Within r²SCAN+rVV10, BaTeSe3 (P21/m) is found to have a formation energy per atom of -1.00 eV atom⁻¹.